| Crystal | System | Functional | Remark | Result |
|---|---|---|---|---|
| (101) surface of α-cristobalite SiO₂ with 4.9 NH₂ groups per nm² | band of the Si-N stretch of NH2 bonded to Si (mixed with the motion of the slab's own bonds; one mode per cell) at the reacting site before the step N-H* + SiMe3(NMe2) → N-SiMe3* + HNMe2, 1.6 nm² per periodic cell | rev-vdW-DF2 | one of several forms of this termination | mean length of the stretching bonds 1.719 Å |
| unsupported 6-cation-layer (001) slab cleaved from ferroelectric o-Hf₀.₅Zr₀.₅O₂ (Pca21) | polarization along c, Hf and Zr on alternating planes, (1×2) surface cell of 53 Å² with 2 OH⁻ bound to the positive side and 2 H⁺ to the negative side | r²SCAN+rVV10 | not checked against measurements | mean bond length in cation layer 1 (counted from the polarization's positive face) 2.080 Å; mean bond length in cation layer 2 (counted from the polarization's positive face) 2.141 Å; mean bond length in cation layer 3 (counted from the polarization's positive face) 2.139 Å; mean bond length in cation layer 4 (counted from the polarization's positive face) 2.137 Å; mean bond length in cation layer 5 (counted from the polarization's positive face) 2.153 Å; mean bond length in cation layer 6 (counted from the polarization's positive face) 2.084 Å |